DFT results

Task: estimate the TASK result for interstitial oxygen near the interface between amorphous ZrO2 and the underlying amorphous Al2O3 (in a-Al2O3, 1.5 Å from interface 1, bonded to 1 Al + 3 Zr for q = +2 and 3 Al + 1 Zr for q = -2) (remark: one site in one model; includes a wider rearrangement of the stack; not converged with the cell's size; the same calculation in HSE06 missed its lab check).
Answer: U_eff (q = -1) -1.01 eV

Q: What does HSE06 give for a zirconium-for-lanthanum substitution (Zr_{La}) in cubic lanthanum oxide (8a site, 6-fold coordinated by O, average neighbour distance 2.45 Å, with elemental reservoirs) (remark: a lower state may be missing; a hybrid suits this metal reservoir poorly; not checked against measurements)?
A: The ΔHf (EF = E_VBM + Eg/2) is -0.63 eV, the favored charge state for the Fermi level at the gap center is 1 e and the defect formation energy ΔHD,q (q = +1, EF = EV) is -3.10 eV.

Q: What does r2SCAN give for As on Ga's site with added H near the interface of Al2O3 on cation-terminated In0.5Ga0.5As(001) (in In0.5Ga0.5As, 9.3 Å from the lower cation-terminated In0.5Ga0.5As(001)/Al2O3 interface (no. 2)) (remark: one site in one model; not checked against measurements)?
A: The detachment energy of hydrogen as a free atom, with the charge state staying at 0 is 1.91 eV.

Task: estimate the rev-vdW-DF2//r2SCAN+rVV10 result for the removal of one surface atom as SiF4(g) on α-quartz SiO2(10-10) with 7.6 vicinal silanols per nm², after replacing 7.6 OH per nm² by F (1.31 nm² supercell) (remark: not checked against measurements; an upper bound).
Answer: E_rem, lowest value among the sites found, any ligands sourced from the surface 8.20 eV